First-principles data

1. InGaF6(11-20) surface in #148, 5.2 Å thick: HISS ionization energy 12.3 eV
2. Sn4PtS9Se in #8, sheet, 2L: r2SCAN+D3(BJ) (remark: doubtful) ionization energy 6.8 eV
3. SrGeV2O8(100) surface in #12, 4.2 Å thick: DFT (PBEsol) ionization energy 6.4 eV
4. CaPb2O2Cl2, In_Pb defect in a sheet, 1 out of 10: DFT-LDA (remark: doubtful) ionization energy 5.4 eV
5. K2NaScF6(100) surface in #87, 8.9 Å thick: DFT (r2SCAN) ionization energy 7.1 eV
6. Ag2GeS2Te(100) surface in #44, 8.3 Å thick: optB88-vdW ionization energy 5.6 eV
7. Rb2NiS2, (010) film, thickness: approx. 11 Å, indexing: ordered cell, substitution: O for outermost S: hybrid DFT (HSE06) ionization energy 2.9 eV
8. H3OBr in #160, sheet, 1-layer slab: r2SCAN+rVV10 (remark: doubtful) ionization energy 8.1 eV